{"formula": "Ti4SnSe10", "sg": "#164", "xc": "r²SCAN+D3(BJ)", "ΔEf [eV per atom]": -1.11}
{"formula": "SrCaTiO4", "sg": "Cmcm", "case": "on the lattice of SrCaGeO4", "xc": "hybrid DFT (HSE06)", "theoretical minimum direct band gap [eV]": 3.567}
{"formula": "Mg3ZnSeS2Te", "sg": "Fmm2", "xc": "hybrid DFT (HSE06)", "calculated density [g/cm3]": 3.380, "mean nearest-neighbour distance [Å]": 2.485, "lattice parameter along the a axis [Å]": 8.280, "cell length b [Å]": 8.359, "unit-cell parameter c [Å]": 23.23}
{"formula": "TaW3Se8", "sg": "Pmm2", "xc": "DFT (r2SCAN)", "remark": "doubtful: it includes the strain energy of another functional's geometry", "ΔEf [eV per atom]": -0.69}
{"formula": "Fe6PtPdNi2", "sg": "#99", "xc": "DFT-PBEsol", "ΔEf [eV per atom]": -0.01}
{"formula": "Sr2Ca2Sb2Se", "sg": "#139", "case": "lattice fixed to that of Ba2Ca2Sb2Se", "xc": "GLLB-SC", "hole effective mass (harmonic mean over directions) [m_0]": 0.348}
{"formula": "Nb3VSe8", "sg": "#187", "xc": "HSE06+D3(BJ)", "atomic volume [Å³/atom]": 20.1}
{"formula": "Ti2CoNiSi2", "sg": "#160", "case": "+3% isotropic strain within the (0001) plane", "xc": "DFT-PBEsol", "remark": "doubtful: the average over energy may be far from the value at the Fermi level itself, and can even change the other way", "electronic DOS in a window of about ±0.2 eV centered on the Fermi energy [states/eV per atom]": 0.827}
{"formula": "Pt2NiAl3", "sg": "#72", "xc": "LAK", "electronic DOS in a window of about ±0.4 eV centered on the Fermi energy [states/eV per atom]": 0.505, "configurational energy (P-4m2 ordering taken as zero) [meV/atom]": 9.331}
{"formula": "Mo3Pt5", "sg": "Pmm2", "case": "+3.6% uniaxial strain along [100], other dimensions held", "xc": "DFT (r2SCAN)", "remark": "doubtful", "strain energy [meV/atom]": 21.34}
{"formula": "AcFeO6I", "sg": "#149", "xc": "DFT (r2SCAN)", "lattice parameter along the a axis [Å]": 5.299, "unit-cell parameter c [Å]": 5.345, "calculated density [g/cm3]": 6.462, "mean nearest-neighbour distance [Å]": 2.027}
{"formula": "In2Al3As4Sb", "sg": "#44", "xc": "revPBE0", "theoretical minimum direct band gap [eV]": 1.944}
{"formula": "Ti2FeIr2PdZn2", "sg": "P-4m2", "xc": "PET-OMat-S (machine-learned potential)", "remark": "without LO-TO splitting", "highest Γ-point phonon frequency [cm⁻¹]": 299}
{"formula": "Hf2VTe6", "sg": "#12", "xc": "HSE06+D3(BJ)", "atomic volume [Å³/atom]": 27.6}
{"formula": "C23H12F3NO6Se4", "sg": "#2", "xc": "HSE06+D3(BJ)", "remark": "doubtful: it includes the strain energy of another functional's geometry", "ΔEf [eV per atom]": -0.26}
{"formula": "carbon diselenide", "sg": "#136", "xc": "optB86b-vdW", "elastic stiffness c33 [GPa]": 8.56, "elastic stiffness c44 [GPa]": 3.15, "Voigt-Reuss-Hill Poisson ratio ν_VRH": 0.346}